| Formula | Method | Refractive index at 589 nm for light polarized along a | Refractive index at 589 nm for light polarized along b | n_c(589 nm) | expt. |
|---|---|---|---|---|---|
| ferroelectric RbH2AsO4 | r2SCAN shifted to the HSE06 gap | 1.57 | 1.60 | 1.55 | RbH2AsO4 (I-42d): refractive index = 1.5432 (at 1000 nm, in the basal plane), refractive index = 1.5 (single crystal, at 694 nm, along c, 293 K) |